BrCaI2K (Cmcm) by SCAN (remark: doubtful: it includes the strain energy of another functional's geometry) → energy of mixing from KCaBr3 and KCaI3 in the Cmcm structure -3.268 meV/atom
K2Ca2IBr5 (Amm2) by mBEEF → energy of mixing from KCaBr3 and KCaI3 in the Cmcm structure 9.357 meV/atom